Calculated properties

C$_5$Ta$_4$Zr (R$\bar{3}$m, No. 166), neutral vacant zirconium site (Va$_{\mathrm{Zr}}$), 40-atom cell, from the pure elements / GGA-PBEsol / formation energy E$_f$ 6.45 eV
As$_2$Ga$_2$InSb (P3m1, No. 156), neutral gallium-on-arsenic antisite (Ga$_{\mathrm{As}}$) (next to 3 Ga and 1 In), 24-atom cell, from the pure elements / MACE-MPA-0 (machine-learned potential) / formation energy E$_f$ 0.86 eV